Computed values

| crystal | space group | system | method | remark | surface energy γ [J m⁻²] |
|---|---|---|---|---|---|
| HgLi<sub>2</sub>Se<sub>4</sub>Si (101) surface | I-42m, No. 121 | - | DFT (r2SCAN) | - | 0.35 |
| Al<sub>2</sub>CLu<sub>6</sub> (111) surface | Fm-3m, No. 225 | - | r²SCAN+rVV10 | - | 1.34 |
| Hf<sub>2</sub>Ni<sub>3</sub>Si (10-14) surface | R-3m, No. 166 | ISPIN = 1 | DFT (r2SCAN) | - | 2.34 |
| AlLi<sub>2</sub>Pd (331) surface | F-43m, No. 216 | - | DFT (PBEsol) | - | 1.05 |
| Cd<sub>2</sub>PdY (113) surface | Cmcm, No. 63 | - | DFT (r2SCAN) | - | 1.15 |
| Y2Zn5Si | Cmcm | (150) surface | r²SCAN+rVV10 | - | 1.54 |
| Ta<sub>5</sub>W<sub>4</sub> (001) surface | I4/mmm, No. 139 | - | DFT (r2SCAN) | - | 2.93 |
| AgAlSnSe4 | I-4 | (101) surface | r²SCAN+rVV10 | - | 0.56 |
| rhodarsenide (AsRh<sub>2</sub>) | - | (112) face | DFT (r2SCAN) | - | 1.47 |
| W5N6 | P63/mcm | (11-21) surface | DFT (r2SCAN) | - | 2.77 |
| GeHfIr (101) surface | Pnma, No. 62 | - | DFT (PBEsol) | - | 2.04 |
| CuTa<sub>2</sub> (111) surface | I4/mcm, No. 140 | - | DFT (r2SCAN) | - | 2.73 |
| Ag<sub>6</sub>NdZn<sub>6</sub> (121) surface | Immm, No. 71 | - | DFT (r2SCAN) | - | 1.13 |
| AsRuTe (001) surface | P2<sub>1</sub>/c, No. 14 | - | r²SCAN+rVV10 | - | 1.36 |
| CuIrO<sub>4</sub> (130) surface | Cmmm, No. 65 | - | DFT (r2SCAN) | - | 0.91 |
| Cd<sub>2</sub>SSe<sub>2</sub>Zn (010) surface | Cmc2<sub>1</sub>, No. 36 | - | r²SCAN+rVV10 | - | 0.49 |
| AsCHf<sub>2</sub> (10-12) surface | P6<sub>3</sub>/mmc, No. 194 | - | DFT (PBEsol) | - | 2.02 |
| Na3BiO4 | P2/c | (10-1) surface | DFT (r2SCAN) | - | 0.62 |
| Al<sub>11</sub>La (001) surface | I4<sub>1</sub>/amd, No. 141 | - | DFT (r2SCAN) | - | 0.91 |
| Fe<sub>2</sub>GeRh<sub>5</sub> (041) surface | Pbam, No. 55 | - | DFT (r2SCAN) | - | 2.05 |
| HfNi12Ga3 | P4/mmm | (112) surface | DFT (r2SCAN) | - | 2.20 |
| Al<sub>2</sub>Ba<sub>4</sub>S<sub>5</sub>Te<sub>2</sub> (110) surface | P4/mbm, No. 127 | - | DFT (r2SCAN) | - | 0.57 |
| Al4SnC4 | P63mc | (20-21) surface | DFT (r2SCAN) | may be polar | 1.83 |
| BaF<sub>5</sub>Ga (001) surface | P2<sub>1</sub>2<sub>1</sub>2<sub>1</sub>, No. 19 | - | DFT (r2SCAN) | - | 0.37 |